Computed values

r2SCAN+rVV10 predicts that CsTi21AlSn6Bi4 (Amm2) has a max. atomic moment of 0.91 μB, a net magnetization of 0.00 T and an abs((N_↑ − N_↓)/(N_↑ + N_↓)) at E_F of 0.00 %.
r2SCAN+U+rVV10 gives the (012) surface plane of Cu3O2(O2) (P-1) a surface energy of 1.56 J/m^2.